DFT results

crystal & symmetry & case & lab value & theory & remark & result \\
\hline
ordered Mg$_{0.5}$Hg$_{0.5}$S & P-4m2 & - & - & PBE+D3(BJ) & - & hole mass (harmonic mean over directions) 0.343 m_e \\
half-Heusler TiNiGe & F-43m & - & - & GGA-PBE & - & bulk modulus 145 GPa \\
CsCl-type CsI & Pm-3m & - & Poisson's ratio 0.26 (CsCl type), longitudinal speed of sound 2.212 km/s (CsCl structure, polycrystal, derived from elastic constants and density, VRH average), transverse speed of sound 1.267 km/s (CsCl structure, polycrystal, derived from elastic constants and density, VRH average), Debye temperature 100 K & r²SCAN & - & Poisson's ratio (Hill average) 0.246; longitudinal speed of sound in a polycrystal 2.254 km/s; transverse speed of sound in a polycrystal 1.308 km/s; elastic Debye temperature 118.0 K \\
beta-molybdenum diboride & - & (0001) plane strained biaxially by +0.5% & - & PET-OMat-S (machine-learned potential) & - & energy relative to the unstrained cell 0.883 meV/atom; mean in-plane stress, positive in tension 3.047 GPa \\
face-centered tetragonal indium & - & uniaxial strain ∥ [100]: +3%, transverse dimensions constant & - & PET-OMAD-S (machine-learned potential) & doubtful & energy relative to the unstrained cell 3.605 meV/atom; uniaxial stress, positive in tension 1.436 GPa \\
O3-sodium cobalt oxide & - & external pressure of 10 GPa & - & GLLB-SC & - & theoretical smallest direct gap 2.682 eV \\
zinc-blende BeSe & F-43m & at 10 GPa & - & LDA & - & volume 15.0 Å³/atom \\
LaZn & Pm-3m & - & - & rSCAN & - & density of states within about 0.2 eV of the Fermi level 1.006 states/eV per atom; mean Fermi velocity 4.092 10⁵ m/s \\
lithium niobite (LiNbO$_2$) & - & (0001) plane strained biaxially by -0.75% & - & PET-MAD-S 1.6 (machine-learned potential) & - & energy relative to the unstrained cell 1.546 meV/atom; mean in-plane stress, positive in tension -3.502 GPa \\
ordered Ge$_{0.75}$Si$_{0.25}$ & P-4m2 & uniaxial strain ∥ [001]: +1.5% & - & SevenNet-l3i5 (machine-learned potential) & - & energy relative to the unstrained cell 1.200 meV/atom; uniaxial stress, positive in tension 1.134 GPa \\
ordered Sr$_{0.75}$Ca$_{0.25}$O & Pm-3m & - & - & GGA-PBEsol & - & density 4.709 g/cm³; mean distance to the nearest neighbour 2.529 Å; lattice constant a 5.058 Å; mean distance from Sr to its 6 nearest neighbours 2.529 Å; mean distance from Ca to its 6 nearest neighbours 2.529 Å \\
beta1-Cu$_3$Al & - & (001) plane strained biaxially by +0.8% & - & EAM (force field) & - & energy relative to the unstrained cell 1.532 meV/atom; mean in-plane stress, positive in tension 2.720 GPa \\
pyrite iron disulfide & Pa-3 & - & - & GGA-PBE & - & mean electron mass 0.37 m_e \\
Ta2TiCN2 & P-6m2 & - & - & PET-MAD-S 1.6 (machine-learned potential) & - & lowest optical phonon at the zone centre (negative if imaginary) 86.57 cm⁻¹ \\
c-boron arsenide & - & (001) plane strained biaxially by +0.75% & unstrained BAs (F-43m): band gap 1.8 eV (approximate value) & HSE & - & theoretical band gap 1.74 eV \\
B2 WMo & Pm-3m & - & - & GGA-PBE & - & density of states within about 0.2 eV of the Fermi level 0.542 states/eV per atom; Drude plasma energy (mean over directions) 7.373 eV; resistivity times mean free path, ρλ (mean over directions) 7.280 10⁻¹⁶ Ω m² \\
hcp zinc & - & - & - & MS2 & - & density of states within about 0.2 eV of the Fermi level 0.185 states/eV per atom; mean Fermi velocity 14.93 10⁵ m/s \\
anatase-type zirconia & I4$_1$/amd & - & ZrO2 (monoclinic, P21/c): shear modulus 96.3 GPa (polycrystal, 298 K); ZrO2 (phase not stated): Young's modulus 205 GPa (298 K, typical structural ceramic) & GGA-PBEsol & - & shear modulus (Hill average) 38.66 GPa; Young's modulus (Hill average) 108.4 GPa; elastic constant C11 332.7 GPa; elastic constant C12 108.3 GPa; elastic constant C13 143.3 GPa \\
TaWTi2 & F-43m & - & - & r²SCAN & doubtful & shear modulus (Hill average) 49.51 GPa; Young's modulus (Hill average) 135.9 GPa; elastic constant C11 244.9 GPa; elastic constant C12 142.8 GPa; elastic constant C44 48.53 GPa; Poisson's ratio (Hill average) 0.372 \\
omega-phase titanium & - & uniaxial strain ∥ [1-100]: -0.5% & - & EAM (force field) & - & energy relative to the unstrained cell 0.172 meV/atom; uniaxial stress, positive in tension -0.615 GPa \\
Ge$_2$Si & I4$_1$/amd & (001) plane strained biaxially by +3% & - & GGA-PBEsol & - & volume 22.7 Å³/atom \\
zinc-blende AlP & F-43m & +1.5% biaxial strain in the (001) plane & unstrained AlP (cubic, F-43m): density 2.4 g/cm³ (300 K) & GGA-PBEsol & - & density 2.321 g/cm³; mean distance to the nearest neighbour 2.380 Å; shortest distance from P to its first shell of neighbours 2.380 Å; longest distance from P to its first shell of neighbours 2.380 Å; strain normal to the (001) plane -1.580 % \\
SrMg$_2$Sb$_2$ & P-3m1 & - & - & GGA-PBEsol & - & lowest optical phonon at the zone centre (negative if imaginary) 74.51 cm⁻¹; mean lattice thermal conductivity at 300 K 6.386 W/(m K); lattice thermal conductivity across the c axis at 300 K 6.450 W/(m K); lattice thermal conductivity along the c axis at 300 K 6.256 W/(m K); mean lattice thermal conductivity at 300 K with a single isotope of each element 6.486 W/(m K) \\
HT-lithium cobalt oxide & - & (0001) plane strained biaxially by -0.75% & - & RPBE & - & energy relative to the unstrained cell 0.996 meV/atom; mean in-plane stress, positive in tension -2.980 GPa \\
merenskyite (palladium ditelluride) & - & (0001) plane strained biaxially by -0.8% & - & GGA-PBEsol & without LO-TO splitting & top optical phonon 187 cm-1 \\
zinc-blende ZnSe & F-43m & at 0.5 GPa & ZnSe (cubic, F-43m) at ambient pressure: electron mass 0.16 m_e & GGA-PBEsol & - & mean electron mass 0.09 m_e \\
C11b TaNi$_2$ & - & - & - & GGA-PBEsol & - & elastic constant C13 157.7 GPa; elastic constant C33 423.1 GPa; elastic constant C44 92.21 GPa; Poisson's ratio (Hill average) 0.345 \\
Al$_3$P$_2$Sb & I-4m2 & - & - & PBE+D3 & - & volume 23.3 Å³/atom \\
NiCuSn2 & P-3m1 & - & - & SevenNet-0 (machine-learned potential) & - & volume 18.3 Å³/atom \\
MgHg$_2$Te$_3$ & I-4m2 & - & - & PET-OMAD-S (machine-learned potential) & - & volume 34.2 Å³/atom \\
InI & Cmcm & at 4 GPa & - & GGA-PBEsol & - & bulk modulus 42 GPa \\
IrCuAl$_4$ & I422 & - & - & r²SCAN & - & theoretical band gap 0.00 eV \\